Simulation summary

| Compound | Case | Functional | Remark | Solution energy referenced to bulk K [eV] |
|---|---|---|---|---|
| an extra K atom in amorphous Ru70Ta30 | relaxed from the largest voids, mean over sites | DFT-r2SCAN | not checked against measurements; a learned potential made the glass | 5.19 |